Compound, Space group, System, Theory, Remark, Energy of formation [eV]
HfPd9Bi2, P4/mmm, "neutral Pd vacancy (VPd) (site 4 of 4), 24-atom cell, from the pure elements", optPBE-vdW, doubtful: it includes the strain energy of another functional's geometry, 1.27
Pd7Cu, Fm-3m, "neutral Pd vacancy (VPd) (next to 12 Pd), 32-atom cell, Pd-rich", optB88-vdW, doubtful: it includes the strain energy of another functional's geometry, 1.05
Sc2Pt3CuSi4, P-4m2, "neutral antisite Pt on the Sc sublattice (PtSc), 40-atom cell, from the pure elements", DFT-HSE06, doubtful: it includes the strain energy of another functional's geometry, 2.37
TiTa4NbC6, P3m1, "neutral C vacancy (site 1 of 6), 48-atom cell, from the pure elements", PET-MAD-S 1.6 (machine-learned potential), -, 1.01